When an In atom (bonded to 3 Cl, and to Ru of the surface) of intact adsorbed InCl3 on H-covered Ru(0001) (θ = 1 ML, fcc sites) (θ = 0.99 nm⁻²) is calculated with RPBE ΔSCF on r²SCAN+rVV10 geometries (remark: its lab check passed, but had no case like this; its calibration, in a metal, may not carry over), the BE(In 3d5/2) relative to the Fermi edge with single-line experimental calibration is 444.04 eV.